Computed values

Al-substituted Hf site in an a-HfO2 stack with TiN(001) electrodes on both sides and 5.2 more O per square nanometre, 3.1 Å from the electrode's outer plane at interface 1, in the amorphous HfO2, at a site bonded to 1 N + 7 O, 8.6×10¹³ per cm² / LAK (remark: one site in one model; the defect moves or rebonds away from this site; includes a wider rearrangement of the stack; not checked against measurements) / formation energy at the electrode's Fermi level (against fcc Al and hcp Hf) 1.69 eV